Computed values

- CaLuScSe2Te2 (P2/m): DFT-PBEsol mean distance d_avg of the 6 nearest atoms from the Lu site 2.871 Å